Simulation summary

* combined attack of HF and H3O⁺ on a GeH2(OH)-SiH3 cluster representing SiGe with Ge–Si bond rupture in aqueous medium, 3 further explicit waters, etchant at 1 mol/L, its parts already together, direct path with no adduct: ωB97M-V/SMD//B3LYP-D4 (remark: this method missed its lab check; ωB97M-V's barriers for Ge and SiGe are far above those from measured etch rates) Gibbs energy barrier at 25 °C (largest rise from the reactants or any minimum reached first) 170.1 kJ/mol, log10 of the Eyring rate per bond in s⁻¹ (25 °C, 1 mol/L of preassociated etchant) -17.0
* monoclinic zirconium dioxide (space group P21/c), Ge dopant on a Zr site adjacent to a Mg dopant on a Zr site (GeZr–MgZr), charge -2, atom: O with 1 Ge at 1.83 Å, 1 Mg at 2.12 Å and 1 Zr at 2.12 Å, 1.8 Å from the defect: HSE06 ΔSCF on r2SCAN geometries (remark: such values missed their lab check) core-level O 1s binding-energy shift (relative to the same site in the perfect crystal) -0.44 eV, core-level O 1s binding-energy shift (relative to the mean over O's sites in the perfect crystal) -0.69 eV
* amorphous In-Zn-O with In:Zn = 5:1, O atom (bonded to 4 In at 2.07 to 2.33 Å), defect-free, quenched sample 7: r2SCAN with semicore states (remark: such values missed their lab check; a learned potential made the glass) quadrupole coupling C_Q of ¹⁷O -3.47 MHz
* orthorhombic Hf0.5Zr0.5O2 slab between the (111) surfaces of two TiN electrodes, Zr atom (bonded to 3 N at 2.21 to 2.26 Å and 1 O at 2.35 Å; 0.2 Å from the defect's centre; in the electrode's outer plane that the polarization points towards) at a Ti vacancy (in the electrode's outer plane that the polarization points towards) in a stack: r2SCAN ΔSCF (remark: atoms' shifts narrowly missed their lab check; one small model of the interface; atoms move off their sites; the stack's own moments are left out; the oxide's binding energies are probably too high) difference of the Zr 3d binding energy from that of gaseous ZrF4 (the solid's counted from the Fermi level, and the gas's from the vacuum level) -11.65 eV
* amorphous In-Zn-O with In:Zn = 1:5, In atom (bonded to 5 O; 2.20 Å from the defect) at an O vacancy (charge +2; the missing O was bonded to 2 In and 2 Zn; nearest metals In at 2.2 Å, Zn at 2.2 Å, In at 2.4 Å, Zn at 2.5 Å and Zn at 3.2 Å): HSE06 on r2SCAN geometries (remark: such values missed their lab check, which had only other elements; a learned potential made the glass; the structure isn't a minimum in HSE06; the sign means little, as η is near 1) quadrupole coupling C_Q of ¹¹⁵In -233 MHz
* gaseous RhS, name: rhodium monosulfide: binary-encounter-Bethe (BEB) theory on G0W0 levels//ωB97X-D3(BJ) (remark: not checked against measurements) total electron-impact ionization cross section at 70 eV 11.5 Å², total electron-impact ionization cross section at 100 eV 11.0 Å², total electron-impact ionization cross section at 200 eV 8.63 Å², total electron-impact ionization cross section at 500 eV 5.06 Å², total electron-impact ionization cross section at 1000 eV 3.06 Å²
* otherwise clean Si(001) (2 × 1), top layer Ge, band of the Si-H stretch of SiH bonded to two Ge and Si (one mode per cell) at the reacting site after the step SiH2* → SiH* + H* (bridging neighbouring atoms of two dimers in one row (Ge and Ge)), 2.4 nm² cell: rev-vdW-DF2 (remark: the product may have lower forms) harmonic wavenumber 1968 cm-1
* the gas-phase protolysis In(CH3)(OH)2 + H2O → In(OH)3 + CH4: ωB97X-D3(BJ) activation entropy at 298 K and 1 bar (from separated reactants, singlet path) -145.1 J/(mol K), zero-point contribution to the activation enthalpy (from separated reactants, singlet path) -4.9 kJ/mol
* gallium nitride, Mn dopant on a Ga site adjacent to a Si dopant on a Ga site (MnGa–SiGa), charge +1, spin 2, about Cs symmetry, nucleus: Ga with 4 N at 1.93 to 2.01 Å, 3.13 Å from the atom with the most spin, mean of 2 alike: HSE06 (remark: the isotropic part lacks core polarization) isotropic ⁶⁹Ga hyperfine coupling a 11.5 MHz, axial ⁶⁹Ga hyperfine coupling b (A∥ = a + 2b) 0.74 MHz
* CO adsorbed on Al/Co-terminated CoAl(110) precovered with 6.6 AlCl per nm², 0.91 nm² cell: rev-vdW-DF2 net Bader charge on the adsorbate -0.35 e, work function change on adsorption 0.06 eV, highest harmonic wavenumber of the adsorbate 1929 cm-1
* the reaction Rh(CH2CHCH2)(CO)2* → Rh(CH2CHCH2)(CO)* + CO* on Si-terminated MnP-type RhSi(011) (axes b < a < c) precovered with 20.2 Rh per nm², 1.58 nm² cell: rev-vdW-DF2 (remark: this method missed its lab check on clean surfaces' barriers; the surface itself rearranges; the clean surface's value is doubtful; it binds differently on the clean surface) energy of the transition state less that on the clean surface, both relative to the gas -2.07 eV
* monoclinic arsenic tritelluride, Si interstitial (Si_i), with the pure elements as reservoirs: r2SCAN+rVV10 with HSE06 band edges (remark: a lower state may be missing; the guest may have taken a host atom's site; not checked against measurements) formation energy with Fermi level in mid gap 0.62 eV